Computed values

Compound  Symmetry  Case  Functional  Remark  Result  measured
rhombohedral As2Te2Se  R-3m  Li_i defect  a hydrogen-like model (on r2SCAN+rVV10's band mass)  a hydrogen-like estimate  donor depth below Ec 0.00 eV; deepest defect level measured from the nearest band edge 0.00 eV  -
orthorhombic V2SrO5  Pmmn  -  DFT-r2SCAN  -  V/N 13.3 Å³ per atom  -
As4S5  P21/m  interstitial Cu  r2SCAN+rVV10, against HSE06's band edges  -  donor depth below Ec 0.58 eV; acceptor level position above Ev 1.94 eV; deepest defect level measured from the nearest band edge 0.58 eV  -
Sr5Ge3  I4/mcm  (112) surface  r2SCAN+rVV10  -  surface energy σ 0.71 J/m²  -
triclinic Al3Sr3N5  P-1  (100) facet  r2SCAN+rVV10  -  surface energy σ 1.20 J/m²  -
orthorhombic FeSiB  Cmcm  (151) facet, slab: large  DFT-r2SCAN  -  meta-GGA (r2SCAN) adsorption energy for *O -1.383 eV  -
monoclinic MnLaSrSbO6  P2_1  -  r2SCAN+U  -  formation enthalpy -2.74 eV/atom  -
tetragonal Sr2Cs3Br7  I4/mmm  -  an estimate of Ce³⁺'s light (r2SCAN+U ΔSCF and a learned potential's force constants)  in a strongly distorted host  Ce(III) luminescence Stokes shift (est.) 0.16 eV; estimated FWHM of each of the two Ce³⁺ emission bands at room temperature 155 meV  -
monoclinic Rh3Te4  C2/m  -  r2SCAN+rVV10  -  elongation of the crystal's equilibrium form 1.16; flatness of the Wulff construction 1.31; fraction of the Wulff shape covered by the predominant {hkl} family 36 %; average surface energy of the equilibrium crystal shape 0.71 J/m²; formation energy E_f of 5 nm NPs -0.303 eV/atom; particle sphericity from the Wulff construction 0.89  -
full-Heusler MnRu2Si  -  -  r2SCAN, quasi-harmonic to first order  -  mean linear thermal expansion coefficient at room temperature from r2SCAN 7.5 10⁻⁶/K; average linear thermal expansion coefficient from 300 to 1000 K calculated with r2SCAN 8.1 10⁻⁶/K; Grüneisen γ (300 K, r²SCAN) 1.91; (∂P/∂T)_V at room temperature (r2SCAN) 5.64 MPa/K  -
ferroelectric LiTaO3  R3c  -  an optimally tuned hybrid (PBE-based, with a spin-orbit correction)  -  min. direct gap minus Eg (optimally tuned hybrid DFT) 0.02 eV  -
orthorhombic IrY2Si  Amm2  -  DFT-r2SCAN  -  B0 99 GPa  -
orthorhombic SnGa3Ba2  Fmmm  -  DFT-r2SCAN  -  V/N 30.4 Å³ per atom  -
monoclinic Y2CaTe4  P2/m  -  r2SCANh  -  computed bandgap 1.44 eV  -
BaI2·2H2O  C2/c  -  DFT-HSE06  -  computed direct gap Eg^dir 4.81 eV; computed electronic band gap Eg with SOC included 4.53 eV; density 4.13 g cm⁻³; energy relative to competing phases 6 meV atom⁻¹  density 4.205 g/cm³
monoclinic Ba7YbO16  Cm  -  PBE0  -  computed bandgap 4.08 eV  -
CsCl-type RuSc  -  -  DFT-PBEsol  -  B0 157 GPa  -
monoclinic Rb2GeS3  C2/m  (11-1) facet  HSE06, as a correction to r2SCAN+rVV10  about 0.7 eV more on a face of like energy  ionization energy of the lowest-energy surface (HSE06) 5.25 eV; E_vac − EC (HSE06) 1.82 eV  -
orthorhombic TaHfGe  Pnma  (210) facet  DFT-r2SCAN  on (210), with the saddle 0.64 eV below the gas  dissociative adsorption barrier of gas-phase H2 (r2SCAN) 0 eV  -
tetragonal Ir5TiSc2B2  P4/mbm  -  DFT-r2SCAN  -  G 135 GPa; modulus of elasticity 344 GPa  -
Tm6ReO12  R-3  -  DFT-HSE06  4f levels left out  computed bandgap 1.63 eV  -
Ti2Ta4Al7  R-3m  compare: mixture  DFT-PBEsol  -  V0 (PBEsol) 16.01 Å³ per atom; E_f (PBEsol) -0.286 eV/atom; maximum local magnetic moment (PBEsol) 0.00 Bohr magnetons  -
monoclinic Ir8MnAs23  Pm  -  DFT-r2SCAN  -  formation enthalpy -0.43 eV/atom  -
Ba4Pt3O9  P1  -  derived from a search for surface states (r2SCAN)  may differ on a face or cut of like energy; a learned potential puts a cut that couldn't be used 0.39 J/m² lower  surface-to-bulk band gap ratio (semilocal DFT) 0.00 %  -
tetragonal Cd2GeSiP4  I-4  Cr_i defect  the study of a defect (r2SCAN, against HSE06's band edges)  -  defect formation energy at mid-gap under the most favorable growth conditions 2.34 eV; formation energy of the interstitial with the Fermi level at midgap, referenced to the pure element 1.52 eV  -
tetragonal Zn2CdMg2Te5  I-4m2  Au_Zn defect  r2SCAN+rVV10, against HSE06's band edges  -  acceptor level position above Ev 0.76 eV; deepest defect level measured from the nearest band edge 0.76 eV  -
BaCuSeF  P4/nmm  -  DFT-r2SCAN  no self-trapped carrier was found  self-trapping energy EST of a hole 0.00 eV  -
Ge3Te4  R-3m  (0001) surface  DFT-r2SCAN  -  surface energy σ 0.06 J/m²  -
tetragonal GaKTe2  I-42d  (110) facet  band alignment in G0W0 (on r2SCAN's bands)  -  lower of the G0W0 driving forces for HER and OER on the most stable facet at pH 7 0.30 eV  -
perovskite ErLaO3  -  -  DFT-r2SCAN  -  G 72 GPa; modulus of elasticity 186 GPa  -
cubic AlHfFe2  Fm-3m  (221) facet  DFT-r2SCAN  -  surface energy σ 2.07 J/m²  -
monoclinic ordered Ta3W1.5Mo0.5  P2_1/m  (31-1) facet  DFT-r2SCAN  -  work function Φ 4.81 eV  -